oxygen vacancy with incorporated hydrogen near the interface between amorphous HfO2 and the amorphous InGaZnO4 beneath it (2.4 Å deep in a-InGaZnO4, measured from interface 1) was studied in r2SCAN (remark: one site in one model; includes a wider rearrangement of the stack; a lower structure may be missing; the passivant doesn't stay bonded at the defect; its depth differs with its charge; not checked against measurements), where its detachment energy of hydrogen as a free atom when the Fermi level lies at the valence band edge of amorphous InGaZnO4 equals 4.95 eV, its binding energy with respect to atomic H (positive = exothermic binding) at E_F = E_V + E_g/2 of amorphous InGaZnO4 equals 4.20 eV and its hydrogen binding energy (positive when bound, relative to the free atom) for E_F at the bottom of the conduction band of amorphous InGaZnO4 equals 3.44 eV.
Within HSE06, a Si dangling bond (backed by three N) with added H near the interface of SiO2 on Si3N4 (model 2) (5.4 Å into the amorphous Si3N4 from interface 1) (remark: one site in one model; the defect moves or rebonds away from this site; a lower structure may be missing; not checked against measurements) is found to have a binding energy with respect to atomic H (positive = exothermic binding) at E_F = E_V + E_g/2 of amorphous Si3N4 of 2.74 eV and a hydrogen binding energy (positive when bound, relative to the free atom) for E_F at the bottom of the conduction band of amorphous Si3N4 of 0.52 eV.
Within r2SCAN, a Si dangling bond (backed by three Si, a centre of the Pb family) with added H near the interface of SiO2 on Si(110) (0.9 Å into the Si from interface 2) (remark: one site in one model; a lower structure may be missing; the same calculation in HSE06 missed its lab check) is found to have a detachment energy of hydrogen as a free atom, with the charge state staying at 0 of 3.33 eV, an E_bind (isolated H atom reference, E_F = E_VBM(Si), > 0 if bound) of 3.33 eV, an energy required to remove H as a free atom with E_F at the center of the Si bandgap of 3.33 eV and a H detachment energy to a free atom (electron chemical potential at the Si conduction band bottom, positive if bound) of 3.33 eV.
oxygen vacancy with incorporated hydrogen near the interface between amorphous HfO2 and the amorphous InGa3Zn2O8 beneath it (1.0 Å deep in a-HfO2, measured from interface 1) was studied in r2SCAN (remark: one site in one model; includes a wider rearrangement of the stack; a lower structure may be missing; the passivant doesn't stay bonded at the defect; not checked against measurements), where its detachment energy of hydrogen as a free atom when the Fermi level lies at the valence band edge of amorphous InGa3Zn2O8 equals 4.57 eV, its binding energy with respect to atomic H (positive = exothermic binding) at E_F = E_V + E_g/2 of amorphous InGa3Zn2O8 equals 3.72 eV and its hydrogen binding energy (positive when bound, relative to the free atom) for E_F at the bottom of the conduction band of amorphous InGa3Zn2O8 equals 2.86 eV.
Within r2SCAN, P on Si's site with added H near the interface of HfO2/SiO2 on Si0.75Ge0.25(001) strained to Si (3.1 Å into the Si0.75Ge0.25 from interface 1, the upper (001) face of Si0.75Ge0.25 against SiO2) (remark: one site in one model; the passivant doesn't stay bonded at the defect; not checked against measurements) is found to have a binding energy relative to an isolated H atom (positive if bound) with the Fermi level at the valence band maximum of Si0.75Ge0.25 of 1.54 eV, a binding energy relative to an isolated H atom with the Fermi level at midgap of Si0.75Ge0.25 (positive = bound) of 1.82 eV and a binding energy with respect to free atomic hydrogen for a Fermi level at the Si0.75Ge0.25 conduction-band edge (positive means favourable) of 2.11 eV.
Within HSE06, Sn_Ga accompanied by added H near the interface of an a-SiO2 layer on a-InGaZnO4 (model #2) (3.9 Å deep in a-InGaZnO4, measured from interface 1) (remark: one site in one model; not checked against measurements) is found to have a detachment energy of hydrogen as a free atom when the Fermi level lies at the valence band edge of amorphous InGaZnO4 of 5.38 eV, a binding energy with respect to atomic H (positive = exothermic binding) at E_F = E_V + E_g/2 of amorphous InGaZnO4 of 4.07 eV and a hydrogen binding energy (positive when bound, relative to the free atom) for E_F at the bottom of the conduction band of amorphous InGaZnO4 of 2.76 eV.
Within HSE06, germanium in place of indium plus added hydrogen close to where amorphous Al2O3 meets the (001) surface of bixbyite-phase In2O3 (3.7 Å deep in bixbyite-phase In2O3, relative to interface 1) (remark: one site in one model; not checked against measurements) is found to have an energy gained by binding a free H atom with the Fermi level at the top of the valence band of bixbyite In2O3 of 4.74 eV, an E_b vs. free H atom (E_F = E_v + E_g/2 in bixbyite In2O3, > 0 if bound) of 3.44 eV and a binding energy relative to an isolated H atom with the Fermi level at the conduction band minimum of bixbyite In2O3 (positive = bound) of 2.14 eV.
Within HSE06, an N dangling bond (backed by two Si and one Ga) with added H near the interface of Si3N4 on the polar faces of GaN (GaN(0001)/a-Si3N4, Ga face, interface 1, distance 1.4 Å into a-Si3N4) (remark: one site in one model; a lower structure may be missing; not checked against measurements) is found to have a detachment energy of hydrogen as a free atom, with the charge state staying at 0 of 4.96 eV, a binding energy relative to an isolated H atom (positive if bound) with the Fermi level at the valence band maximum of GaN of 4.96 eV, a binding energy relative to an isolated H atom with the Fermi level at midgap of GaN (positive = bound) of 3.96 eV and a binding energy with respect to free atomic hydrogen for a Fermi level at the GaN conduction-band edge (positive means favourable) of 2.35 eV.
defect complex of N_O and H near the interface of amorphous HfO2 on amorphous In3GaZn2O8 (6.4 Å deep in a-In3GaZn2O8, measured from interface 1) was studied in r2SCAN (remark: one site in one model; not checked against measurements), where its detachment energy of hydrogen as a free atom, with the charge state staying at 0 equals 4.22 eV and its hydrogen binding energy (positive when bound, relative to the free atom) for E_F at the bottom of the conduction band of amorphous In3GaZn2O8 equals 3.96 eV.
defect complex of Al_In and H near the interface of amorphous HfO2 on amorphous In2O3 (6.7 Å deep in a-In2O3, measured from interface 1) was studied in HSE06 (remark: one site in one model; not checked against measurements), where its detachment energy of hydrogen as a free atom when the Fermi level lies at the valence band edge of amorphous In2O3 equals 5.52 eV, its binding energy with respect to atomic H (positive = exothermic binding) at E_F = E_V + E_g/2 of amorphous In2O3 equals 4.50 eV and its hydrogen binding energy (positive when bound, relative to the free atom) for E_F at the bottom of the conduction band of amorphous In2O3 equals 3.48 eV.
a Ga dangling bond (backed by three N) with added H near the interface of SiO2 on GaN(1-100) (in the GaN, 0.6 Å away from interface 1) was studied in HSE06 (remark: one site in one model; a lower structure may be missing; the passivant doesn't stay bonded at the defect; the defect moves or rebonds away from this site; not checked against measurements), where its detachment energy of hydrogen as a free atom, with the charge state staying at +1 equals 1.74 eV, its binding energy relative to an isolated H atom (positive if bound) with the Fermi level at the valence band maximum of GaN equals 4.10 eV and its binding energy relative to an isolated H atom with the Fermi level at midgap of GaN (positive = bound) equals 2.49 eV.
Within r2SCAN, oxygen vacancy with incorporated hydrogen near the interface between amorphous Al2O3 and the amorphous In3GaZn2O8 beneath it (1.3 Å deep in a-Al2O3, measured from interface 1) (remark: one site in one model; a nearby site is lower; a lower state of another sort isn't counted; a lower structure may be missing; the passivant doesn't stay bonded at the defect; includes a wider rearrangement of the stack; its depth differs with its charge; not checked against measurements) is found to have a detachment energy of hydrogen as a free atom when the Fermi level lies at the valence band edge of amorphous In3GaZn2O8 of 5.23 eV, a binding energy with respect to atomic H (positive = exothermic binding) at E_F = E_V + E_g/2 of amorphous In3GaZn2O8 of 4.64 eV and a hydrogen binding energy (positive when bound, relative to the free atom) for E_F at the bottom of the conduction band of amorphous In3GaZn2O8 of 4.05 eV.
an N dangling bond (backed by two Si) with added H near the interface of Si2N2O on Si(001) (4.6 Å into the amorphous Si2N2O from interface 1) was studied in r2SCAN (remark: one site in one model; a lower structure may be missing; not checked against measurements), where its E_bind (isolated H atom reference, E_F = E_VBM(Si), > 0 if bound) equals 4.04 eV, its energy required to remove H as a free atom with E_F at the center of the Si bandgap equals 3.66 eV and its H detachment energy to a free atom (electron chemical potential at the Si conduction band bottom, positive if bound) equals 3.28 eV.
Within HISS, an O vacancy with added H near the interface of amorphous Al2O3 on amorphous InGaZnO4 (2.5 Å into the amorphous InGaZnO4 from interface 2) (remark: one site in one model; a nearby site is lower; a lower state of another sort isn't counted; a lower structure may be missing; the passivant doesn't stay bonded at the defect; includes a wider rearrangement of the stack; its depth differs with its charge; not checked against measurements) is found to have a detachment energy of hydrogen as a free atom when the Fermi level lies at the valence band edge of amorphous InGaZnO4 of 6.93 eV and a binding energy with respect to atomic H (positive = exothermic binding) at E_F = E_V + E_g/2 of amorphous InGaZnO4 of 5.15 eV.
an N dangling bond (back-bonded to two Si atoms) with added H near the Si3N4/Si(001) interface (3.1 Å deep in a-Si3N4, measured from interface 1) was studied in r2SCAN (remark: one site in one model; a lower structure may be missing; not checked against measurements), where its E_bind (isolated H atom reference, E_F = E_VBM(Si), > 0 if bound) equals 4.29 eV, its energy required to remove H as a free atom with E_F at the center of the Si bandgap equals 3.91 eV and its H detachment energy to a free atom (electron chemical potential at the Si conduction band bottom, positive if bound) equals 3.53 eV.
Within r2SCAN, an N dangling bond (backed by two Al and one Ga) with added H near the interface of SiO2 on the polar faces of Al0.25Ga0.75N (depth 1.0 Å in the Al0.25Ga0.75N, N-polar (000-1) face against SiO2, interface 2) (remark: one site in one model; a lower structure may be missing; not checked against measurements) is found to have a detachment energy of hydrogen as a free atom, with the charge state staying at 0 of 4.76 eV, a binding energy relative to an isolated H atom (positive if bound) with the Fermi level at the valence band maximum of Al0.25Ga0.75N of 4.76 eV, a binding energy relative to an isolated H atom with the Fermi level at midgap of Al0.25Ga0.75N (positive = bound) of 4.59 eV and a binding energy with respect to free atomic hydrogen for a Fermi level at the Al0.25Ga0.75N conduction-band edge (positive means favourable) of 3.14 eV.